Calculated properties

With BEEF-vdW, we obtain for MnFe11Pt4Pd2Ni2 (space group I4mm) a magnetic moment of 1.74 μB/atom. With EV93, we obtain for EuAu (space group Cmcm) a magnetic moment of 3.70 μB/atom. With BEEF-vdW, we obtain for Ti2Fe2Rh2ZnAl (space group P-4m2) a magnetic moment of 0.04 μB/atom. With DFT-PBEsol, we obtain for L12 FePt3 (space group Pm-3m) (ε_biax = +1.6% in the (001) plane) (remark: not the ground state) a magnetic moment of 1.07 μB/atom. Experiment gives unstrained FePt3 (disordered fcc, Fm-3m) a saturation moment per atom of 1 μB (disordered by cold working, low temperature). Calculations on europium hydride chloride (space group P4/nmm) (-0.5% axial strain in the [110] direction) with PBEsol+U yield a magnetic moment of 2.33 μB/atom. With DFT-PBEsol, we obtain for InZnVF6 (space group P312) (ferromagnetic (10-10) sheets with alternating magnetization) a magnetic moment of 0.00 μB/atom. Calculations on CoNi3Pd2 (space group P3m1) (constrained to the CoNi3Cu2 lattice) with N12 yield a magnetic moment of 0.61 μB/atom. With DFT-PBEsol, we obtain for Fe2Pd3Pt3 (space group Fmmm) a magnetic moment of 0.00 μB/atom. Calculations on CrFe5Cu2 (space group I4/mmm) with DFT-PBEsol (remark: doubtful) yield a magnetic moment of 0.80 μB/atom. Calculations on CaCuFeGe2 (space group I-4m2) (+2.4% biaxial strain in the (001) plane, other dimensions held) with DFT (r2SCAN) (remark: not the ground state) yield a magnetic moment of 0.56 μB/atom. With DFT (LDA), we obtain for Pt2Co3Rh (space group Pmm2) a magnetic moment of 1.10 μB/atom. Calculations on MnPt3Ni4 (space group P4/mmm) (biaxially strained by +1% in the (001) plane, cell otherwise fixed) with DFT (LDA) (remark: not the ground state) yield a magnetic moment of 0.65 μB/atom. Calculations on CaFeIrGe2 (space group F222) (F222 order) with DFT-PBEsol (remark: doubtful: it relaxed to a cell whose proportions differ from the given one's by over 8%) yield a magnetic moment of 0.07 μB/atom. Calculations on Mn2Ni3 (space group I4/mmm) with BEEF-vdW (remark: not the ground state) yield a magnetic moment of 1.81 μB/atom. Calculations on MnFeCoNi (space group Pmmm) with MS2 yield a magnetic moment of 0.27 μB/atom. In the lab, MnFeCoNi (fcc, Fm-3m) shows a saturation moment per atom of 0.19 μB (as-cast, not at 0 K). Calculations on UCu2P2O10 (space group C2/m) with PBEsol+U+D3(BJ) yield a magnetic moment of 0.00 μB/atom. Calculations on Cr3Nb4N7 (space group R-3m) (P = 6 GPa) with DFT-PBEsol (remark: doubtful: two programs disagree under PBEsol) yield a magnetic moment of 0.47 μB/atom. Calculations on InCr4NiSe8 (space group F-43m) (+0.75% axial strain in the [001] direction) with DFT (r2SCAN) yield a magnetic moment of 0.93 μB/atom. With WC, we obtain for Fe3Co2PtNi6 (space group Pm) a magnetic moment of 1.24 μB/atom. Calculations on Fe2AuPdNi4 (space group P4/mmm) with DFT (LDA) yield a magnetic moment of 1.07 μB/atom. With DFT-PBEsol, we obtain for CrNi4Au3 (space group I4/mmm) (on the lattice of CrPt4Au3) a magnetic moment of 0.38 μB/atom. With DFT (r2SCAN), we obtain for Co5NiO8 (space group F-43m) a magnetic moment of 1.50 μB/atom. Calculations on CaFe3O4 (space group Pm-3m) (ferromagnetic alignment) with hybrid DFT (HSE06) yield a magnetic moment of 1.50 μB/atom. With DFT-PBEsol, we obtain for Ni5Si (space group C2/m) (on the lattice of Cu5Si) a magnetic moment of 0.12 μB/atom. Calculations on Fe3Pt2Ni (space group C2/m) (P = 3 GPa) with HSE12s yield a magnetic moment of 1.92 μB/atom. Calculations on Y6IrO12 (space group R-3) (+4.5% strain along the [0001] axis, no transverse cell relaxation) with hybrid DFT (HSE06) yield a magnetic moment of 0.16 μB/atom. Calculations on BaPbMnO4 (space group I4mm) with DFT-PBEsol (remark: doubtful: it relaxed to a cell whose proportions differ from the given one's by over 8%) yield a magnetic moment of 0.00 μB/atom. With DFT (LDA), we obtain for Mn3FeAl4 (space group P4/mmm) (-4.5% axial strain in the [001] direction) a magnetic moment of 0.73 μB/atom. With r²SCAN+rVV10, we obtain for Mn3CdO4 (space group Pmmm) (remark: not the ground state) a magnetic moment of 1.88 μB/atom. Calculations on Cs2NaFeBr6 (space group Fm-3m) with vdW-DF2 (remark: not the ground state) yield a magnetic moment of 0.50 μB/atom. Calculations on CdMn3Se2Te2 (space group R3m) with AM05 (remark: not the ground state) yield a magnetic moment of 1.87 μB/atom. Calculations on AgNi2VS4 (space group P-42m) (ε_biax = +2% in the (001) plane) with DFT (r2SCAN) yield a magnetic moment of 0.25 μB/atom.